{"compound": "gaseous NbOF2", "system": "name: difluorooxoniobium", "method": "r²SCAN-D4//ωB97X-D3(BJ)", "remark": "not checked against measurements", "ionisation energy (vertical) [eV]": 9.09, "adiabatic ionization energy [eV]": 8.72, "vertical electron affinity EA_v [eV]": 1.24, "adiabatic electron affinity (EA_a) [eV]": 1.35, "E(neutral) − E(anion) at the anion's equilibrium geometry [eV]": 1.42}
{"compound": "isolated Cu adatom on Ru(0001) under 1.5% biaxial compressive strain", "method": "RPBE", "remark": "not checked against measurements", "lowest hopping diffusion barrier [eV]": 0.093}
{"compound": "bare rutile TiO2(110)", "method": "HSE06//r²SCAN+rVV10", "remark": "this level lies at the slab's back; a thin slab's edges, which may be those of its other face", "VBM energy with respect to the vacuum level [eV]": -8.26}
{"compound": "Bi9I2", "space_group": "P21/m", "system": "r2SCAN structure, axes b < a < c", "method": "LAK", "remark": "without dispersion, so weakly bound layers or chains may lie too far apart", "Fermi velocity averaged over the Fermi surface [×10⁵ m/s]": 4.97}
{"compound": "GaN (gallium nitride)", "system": "hydrogen–boron complex (H_i–B_Ga), charge +1, atom: N with 1 H at 1.01 Å and 3 Ga at 1.94 to 1.95 Å, 1.0 Å from the defect", "method": "r²SCAN ΔSCF", "remark": "such values missed their lab check", "N 1s core-level shift (CLS) referenced to the ideal bulk crystal [eV]": 1.06, "initial-state term of ΔE_B(N 1s) (defective minus perfect crystal) [eV]": 0.63, "final-state term of the N 1s CLS (referenced to the defect-free bulk) [eV]": 0.43}
{"compound": "amorphous In-Zn mixed oxide with a molar In-to-Zn ratio of 1:2", "system": "O atom (bonded to 1 In and 3 Zn; 3.42 Å from the defect) at an O vacancy holding two H (charge 0; as two H on metals; the missing O was bonded to 4 In; nearest metals In at 2.3 Å, In at 2.6 Å, In at 2.6 Å, In at 2.8 Å and Zn at 3.0 Å)", "method": "LAK on r²SCAN geometries", "remark": "such values missed their lab check; a learned potential made the glass", "electric quadrupole coupling constant C_Q of the O-17 nucleus [MHz]": 1.64}
{"compound": "surface reaction BH2Cl_ads → BH2_ads + Cl_ads on single-crystal Mo(110)", "method": "r²SCAN+rVV10//rev-vdW-DF2", "remark": "the same calculation in rev-vdW-DF2 missed its lab check; the saddle has no imaginary mode on a rigid slab", "E_TS − E_IS, with the adsorbed reactant as initial state [eV]": 0.14, "E_TS − E(gas-phase reactant) [eV]": -2.83}
{"compound": "m-HfO2 (100) slab in vacuum (P21/c, 6 cation layers)", "system": "with 2 × (O replaced by NH) on each face per 27 Å² cell", "method": "r²SCAN+rVV10", "remark": "not checked against measurements", "⟨M–NH2⟩ bond length for surface NH2 shared by 2 metal centers [Å]": 2.25, "mean Bader charge q_B of surface NH2 species shared by 2 metal centres [e]": -0.60, "average bond length of 2-fold coordinated surface O [Å]": 2.00, "Bader partial charge averaged over surface oxygen atoms bridging 2 cations [e]": -1.28, "average bond length of 4-fold coordinated surface O [Å]": 2.22, "Bader partial charge averaged over surface oxygen atoms bridging 4 cations [e]": -1.38}
{"compound": "atomic C adsorbed on Al/Sc-terminated Al3Sc(111) precovered with 13.8 Al per nm²", "system": "1.16 nm² cell", "method": "optB88-vdW//rev-vdW-DF2", "remark": "the same calculation in rev-vdW-DF2 missed its lab check on clean surfaces", "formation energy with CH4(g) and H2(g) as reference states [eV]": 1.18}
{"compound": "Al-terminated D513 Cu2Al3(0001) with a flat, clean surface", "system": "cut with its top layer 0.95 Å above the next (Cu) layer, primitive surface cell", "method": "LAK + Boltzmann transport", "remark": "the same calculation in r2SCAN missed its lab check on pure metals", "surface diffuseness 1 − p (0 = fully specular)": 0.505, "surface-scattering contribution to the resistivity–thickness product per surface, thick-film limit [μΩ cm nm]": 14.67, "1 - p, unrelaxed (0 for a specular surface)": 0.505, "thickness-normalised excess resistivity Δρ·d for one surface of a thick film, 100% diffuse scattering [μΩ cm nm]": 29.04}
{"compound": "SrNiGe", "space_group": "Pnma", "system": "r2SCAN structure, axes b < a < c", "method": "r²SCAN+SOC", "a-axis ρ₀λ figure of merit in the constant-mean-free-path approximation [×10⁻¹⁶ Ω m²]": 53.7, "ρλ along the b axis at constant λ [×10⁻¹⁶ Ω m²]": 19.0, "ρ₀λ product along c (constant mean free path approximation) [×10⁻¹⁶ Ω m²]": 24.1, "ρλ (constant λ, from direction-averaged σ) [×10⁻¹⁶ Ω m²]": 26.6}
{"compound": "Si(100)-(2×1), with one H on each dimer atom", "system": "etch step (*Ge)(*Si)(*SiH)SiF + HF(g) + H2O(g) → (*Si)(*SiH)SiF2 + *GeH + H2O(g) (HF breaking the Si-Ge back bond, with H2O as the proton's relay; Ge in place of one of the site's Si neighbours), 1.18 nm² cell", "method": "HSE06-D3(BJ)//r²SCAN+rVV10", "remark": "r2SCAN+rVV10 missed its lab check on barriers; a higher saddle may lie on the way; the saddle covers only a later part of the step; the saddle covers only part of the step", "reverse activation energy from the adsorbed products [eV]": 1.25}
{"compound": "Si0.5Ge0.5(100)(2×1) surface with one hydrogen atom bonded to each end of every dimer", "system": "C atom (in C4H9O; bonded to 3 H and C) of reacted butanal (turned into C4H9O (with H from the slab, on Si)), coverage 0.82 per nm²", "method": "PBEsol ΔSCF on r²SCAN+rVV10 geometries", "remark": "not checked against measurements; one random arrangement of the alloy; other products may be lower", "core-level C 1s binding-energy shift (relative to C bonded to 3 H and C in gaseous butanal) [eV]": -1.41}
{"compound": "missing scandium atom at the C15 Al2Sc(111) surface terminated by aluminum", "system": "ideal cut, lowest-energy termination", "method": "GGA-PBEsol", "remark": "not checked against measurements", "E_f^eff at 300 °C (relative to stoichiometric bulk) [eV]": 2.35}
{"compound": "amorphous phase of In-Ga-Zn-O with 2:1:2 cation stoichiometry", "system": "O atom (bonded to 2 In, 1 Ga and 1 Zn; 3.44 Å from the defect) at an O vacancy holding two H (charge 0; as two H on metals; the missing O was bonded to 2 In and 2 Zn; nearest metals In at 2.2 Å, In at 2.2 Å, Zn at 2.6 Å, Zn at 3.1 Å and In at 3.7 Å)", "method": "LAK on r²SCAN geometries", "remark": "such values missed their lab check; a learned potential made the glass", "electric quadrupole coupling constant C_Q of the O-17 nucleus [MHz]": 0.94}
{"compound": "aqueous [Ru(C2H4NO2)(H2O)4]⁺", "system": "octahedral, singlet, ligand bound by 1 amine N and 1 carboxyl O; ligand, in any protonation state: glycinate", "method": "B3LYP-D4/C-PCM with 12 explicit outer waters", "mean Ru–O_carboxyl distance [Å]": 2.070, "mean Ru–N_amine distance [Å]": 2.103, "mean bond length ⟨Ru–O_w⟩ [Å]": 2.176, "number of solute–H···OH₂ hydrogen bonds to the outer waters": 9, "H-bond count with outer waters (solute as acceptor)": 5}